Calculated properties

thermal AB-cycle ALD of NiSi (A = NiCl2, B = Si2H6) on Ni/Si-terminated NiSi(111), doses: 10 Pa for 2 s then 100 Pa for 10 s, with 5 s purges
functional: a mean-field microkinetic model on rev-vdW-DF2 (worse than guessing on published processes)
remark: this model missed its lab check; growth from the precursor alone may be false; some by-products' volatility is assumed; whether it grows is reversed if a metal atom can join or leave the film with one halogen; unlimited, CVD-like growth from an endless supply of gas, off the film's composition, with solid NiCl2 favoured; the amount may depend on the film's assumed reach
net Ni atom uptake per ALD cycle at 300 °C: 41 atoms/nm²
net Si atom uptake per ALD cycle at 300 °C: 83 atoms/nm²